First-principles data

| Crystal | Case | Theory | Remark | Result |
|---|---|---|---|---|
| bare (010) surface of NiSi (space group Pnma, b < a and b < c) | surface Ni atom (bonded to 4 Si, and to Cl of the adsorbate; 0.2 Å above the adsorbate-free surface's top heavy atom; one of 2 alike) beside intact adsorbed SiCl4, adsorbed at a surface density of 0.89 × 10¹⁴ per cm² | RPBE ΔSCF on r²SCAN+rVV10 geometries | its lab check passed, but had no case like this; the thin slab distorts; the surface is metastable, as it has a lower form; its calibration, in a metal, may not carry over; at best metastable, as a reacted form is lower | binding energy Eb of the nickel 2p3/2 level with respect to the Fermi energy after calibration to one experimental line 852.83 eV |
| clean NiAl(110) surface | surface Ni atom (bonded to 6 Al and 4 Ni, and to Cl of the adsorbate; 0.2 Å below the adsorbate-free surface's top heavy atom; one of 2 alike) beside reacted MoOCl4 (split into Cl3MoO (on Al and Ni) and Cl (on Al and Ni)), adsorbed at a surface density of 1.08 × 10¹⁴ per cm² | RPBE ΔSCF on r²SCAN+rVV10 geometries | its lab check passed, but had no case like this; other products may be lower | binding energy Eb of the nickel 2p3/2 level with respect to the Fermi energy after calibration to one experimental line 852.43 eV; ΔBE(Ni 2p3/2) vs. the substrate peak -0.44 eV |